Computed values

TaN (P-6m2), cleavage through a sheet of Re on Ta sites in the (10-10) plane, WC-type structure, 2.95 Re per nm² or 1 per 4 primitive cells of the plane, neutral cell, cut between atomic planes 1.70 Å apart, with N outermost on one side and Ta on the other by DFT-r2SCAN (remark: r2SCAN probably overstates the clean faces' magnetism) -> traction (at a rigid opening of 2.2 Å) 2.47 GPa
PtSi (Pnma), cleavage on the (001) plane, MnP-type structure, axes b < a < c, cut between atomic planes 0.98 Å apart, with Si outermost on both sides by DFT-r2SCAN (remark: in r2SCAN the structure is unstable, or nearly so, even before it's strained) -> traction (at a rigid opening of 0.15 Å) 15.5 GPa, traction (at a rigid opening of 0.3 Å) 23.5 GPa, traction (at a rigid opening of 0.45 Å) 26.4 GPa, traction (at a rigid opening of 0.52 Å) 26.6 GPa, traction (at a rigid opening of 0.6 Å) 26.3 GPa, traction (at a rigid opening of 0.8 Å) 23.3 GPa
CuAu (P4/mmm), cleavage on the (100) plane, L10 structure, cut between atomic planes 2.01 Å apart, with Cu and Au outermost on both sides by DFT-r2SCAN -> traction (at a rigid opening of 0.15 Å) 10.3 GPa, traction (at a rigid opening of 0.3 Å) 15.9 GPa, traction (at a rigid opening of 0.45 Å) 18.0 GPa, traction (at a rigid opening of 0.53 Å) 18.3 GPa, traction (at a rigid opening of 0.6 Å) 18.1 GPa, traction (at a rigid opening of 0.8 Å) 16.4 GPa
orthorhombic TiSi2 (No. 63), mode I cleavage on (010), C49, lattice axes ordered a < c < b, fracture plane in a 1.57 Å gap between atomic planes, Si in the outer layer of each face by DFT-r2SCAN -> traction (at a rigid opening of 1.05 Å) 20.6 GPa, traction (at a rigid opening of 1.4 Å) 11.7 GPa, traction (at a rigid opening of 1.9 Å) 4.90 GPa, traction (at a rigid opening of 2.6 Å) 1.69 GPa, traction (at a rigid opening of 3.6 Å) 0.44 GPa
cubic GaNi (No. 221), mode I cleavage on (110), separated between two adjacent mixed Ni–Ga layers, originally 2.03 Å apart by DFT-r2SCAN -> traction (at a rigid opening of 1.4 Å) 8.93 GPa, traction (at a rigid opening of 1.9 Å) 3.76 GPa, traction (at a rigid opening of 2.6 Å) 1.54 GPa, traction (at a rigid opening of 3.6 Å) 0.47 GPa
hexagonal Ru (No. 194), cleavage along a (0001) plane doped with Ta at Ru sites, 7.9 Ta atoms/nm² (1 per 2 primitive surface cells), charge-neutral supercell, cleaved between atomic layers 2.13 Å apart by DFT-r2SCAN -> traction (at a rigid opening of 0.25 Å) 29.1 GPa, traction (at a rigid opening of 0.45 Å) 37.0 GPa, traction (at a rigid opening of 0.59 Å) 38.1 GPa, traction (at a rigid opening of 0.65 Å) 37.9 GPa, traction (at a rigid opening of 0.9 Å) 34.1 GPa, traction (at a rigid opening of 1.4 Å) 22.1 GPa
rhombohedral CoPtO2 (No. 166), mode I cleavage on (0001), delafossite, cleaved across a 2.00 Å interlayer gap, exposing O on one face and Pt on the opposite face by DFT-r2SCAN (remark: r2SCAN probably overstates the clean faces' magnetism) -> traction (at a rigid opening of 0.15 Å) 33.9 GPa, traction (at a rigid opening of 0.3 Å) 45.0 GPa, traction (at a rigid opening of 0.36 Å) 45.8 GPa, traction (at a rigid opening of 0.45 Å) 44.8 GPa, traction (at a rigid opening of 0.6 Å) 40.1 GPa, traction (at a rigid opening of 0.8 Å) 30.9 GPa
hexagonal GaN (No. 186), cleavage fracture along a (10-10) sheet of Li_i defects, wurtzite, 1.51 Li atoms/nm² (1 per 4 primitive surface cells), charge-neutral supercell, cleaved across an interlayer spacing of 1.84 Å, both faces terminated by Ga and N by DFT-r2SCAN -> traction (at a rigid opening of 0.25 Å) 29.7 GPa, traction (at a rigid opening of 0.45 Å) 33.5 GPa, traction (at a rigid opening of 0.65 Å) 30.9 GPa, traction (at a rigid opening of 0.9 Å) 26.0 GPa, traction (at a rigid opening of 1.4 Å) 12.8 GPa, traction (at a rigid opening of 2.2 Å) 3.76 GPa
orthorhombic Mo2C (No. 60), mode I cleavage on (001), ζ-Fe2N-type, a shortest and b longest, separation dividing one plane's atoms between the two sides, both surfaces ending in C by DFT-r2SCAN (remark: this cut was chosen for its relaxed work, and a flat one may break fewer bonds) -> traction (at a rigid opening of 1.4 Å) 29.0 GPa, traction (at a rigid opening of 1.9 Å) 14.2 GPa, traction (at a rigid opening of 2.6 Å) 4.58 GPa, traction (at a rigid opening of 3.6 Å) 1.00 GPa
hexagonal Al3Ir (No. 194), mode I cleavage on (0001), isotypic with Na3As, fracture between layers 1.24 Å apart, Al exposed on both fracture faces by DFT-r2SCAN (remark: r2SCAN probably overstates the clean faces' magnetism) -> traction (at a rigid opening of 1.05 Å) 16.9 GPa, traction (at a rigid opening of 1.4 Å) 10.2 GPa, traction (at a rigid opening of 1.9 Å) 4.67 GPa, traction (at a rigid opening of 2.6 Å) 1.87 GPa, traction (at a rigid opening of 3.6 Å) 0.52 GPa
CoSi2 (Fm-3m), cleavage through a sheet of Mo on Co sites in the (111) plane, fluorite-type structure, 2.05 Mo per nm² or 1 per 4 primitive cells of the plane, neutral cell, cut between atomic planes 1.53 Å apart, with Si outermost on both sides by DFT-r2SCAN -> traction (at a rigid opening of 0.25 Å) 25.3 GPa, traction (at a rigid opening of 0.45 Å) 29.0 GPa, traction (at a rigid opening of 0.65 Å) 26.1 GPa, traction (at a rigid opening of 0.9 Å) 19.8 GPa, traction (at a rigid opening of 1.4 Å) 8.87 GPa, traction (at a rigid opening of 2.2 Å) 2.78 GPa